First-principles data

| formula | theory | theoretical widest gap near the Fermi level [eV] | theoretical gap between filled and empty levels [eV] | experiment |
|---|---|---|---|---|
| zinc blende CdS | DFT-HSE06 | 2.157 | 2.157 | band gap 2.4 eV (zincblende, 300 K, direct) |